Simulation summary

formula, space group, system, method, remark, top zone-centre optical mode [cm⁻¹]
GeCu2O4, C2/c, +1.2% uniaxial strain along [100], r2SCAN meta-GGA, without LO-TO splitting, 772
KBiS2, P-3m1, -, r2SCAN meta-GGA, without LO-TO splitting, 255
Ba3Mg2Cu2P4, No. 164, on the lattice of Ba3Mg2Cu2As4, HSE06 hybrid DFT, without LO-TO splitting, 332
Hf2In2N, No. 166, at 12 GPa, r2SCAN meta-GGA, without LO-TO splitting, 582